According to r2SCAN+rVV10, HNEtMe adsorbed on bare C54-TiSi2(001) (0.64 intact molecules per nm²) (remark: the thin slab distorts; the surface is metastable, as it has a lower form) has a shortest interfacial N-Ti bond, adsorbate N to substrate Ti of 2.31 Å, a largest Δr(C–N) upon adsorption of 0.033 Å and a largest Δr(C–H) upon adsorption of -0.015 Å. According to vdW-DF2, 1,2,4-triazole adsorbed on TiN(111), with a full layer of O in the places of the next N (1.08 intact molecules per nm²) (remark: an idealized termination; a bond of the surface opens) has a shortest interfacial N-Ti bond, adsorbate N to substrate Ti of 2.16 Å.